{"formula": "amorphous 1:1:4 indium-gallium-zinc oxide", "case": "Zn atom (neighbours O at 1.93, 1.95, 1.96 and 2.04 Å; nearest metal Zn at 2.82 Å; 4.26 Å from the defect) at an O vacancy (charge +1; the missing O was bonded to 4 Zn; nearest metals Zn at 1.8 Å, Zn at 2.1 Å, Zn at 3.1 Å, Zn at 3.2 Å and In at 3.4 Å)", "xc": "HSE06 on r2SCAN geometries", "remark": "not checked against measurements; a learned potential made the glass; it may ionize in a larger cell; the isotropic part lacks core polarization; this form is never the stable one in HSE06", "Fermi contact term a_iso for ⁶⁷Zn [MHz]": 7.6, "principal value of A(⁶⁷Zn) with the smallest magnitude [MHz]": 7.2, "principal ⁶⁷Zn hyperfine coupling constant of intermediate magnitude [MHz]": 7.5, "principal ⁶⁷Zn hyperfine coupling constant of largest magnitude [MHz]": 8.2}